Crystal & Space group & Method & Average interband dielectric loss factor ε″ over the 800–2500 nm band \\
\hline
SrYBi & I4/mmm & r²SCAN+rVV10 & 7.4 \\